Computed values

At the HSE06@PBE level, a neutral Te vacancy defect (Vac_Te) (6-fold site) in a sheet of Sb4S3Te3 (20 atoms/cell) shows a VBM depth below vacuum of 5.8 eV.
According to SevenNet-0+D3(BJ) (machine-learned potential), tetragonal ZnI2 (P4_2/nmc, no. 137) has a volume per atom of 36 Å³ per atom.
According to r²SCAN+D4, the (11-20) face of trigonal GaAl2As3 (P3m1, no. 156) (thickness t = 4.0 Å) (remark: doubtful: it includes the strain energy of another functional's geometry) has a surface energy per unit area of 0.7 J m⁻².
According to GGA-PBE, YScO3 (P3m1) has an enthalpy of formation of -3.5 eV per atom.
According to GGA-PBE, a (001) film of TiSi2 (about 11 Å thick) has an electronic DOS in a window of about ±0.2 eV centered on the Fermi energy of 0.585 states/eV per atom.
At the GGA-PBEsol level, the (101) surface of theta-Al2Cu (I4/mcm) (11.3 Å film) shows a calculated electronic band gap of 0.0 eV. Experiment gives bulk Al2Cu (Al2Cu type, I4/mcm) a band gap of 0 eV (a metal, no gap).
At the MACE-MPA-0+D3(BJ) (machine-learned potential) level, hexagonal AlGa2B3N3As3 (P-62m, no. 189) shows a volume per atom of 14 Å³ per atom.
At the WC level, a 2D sheet of NbSSe (remark: doubtful) shows an electron work function of 5.9 eV.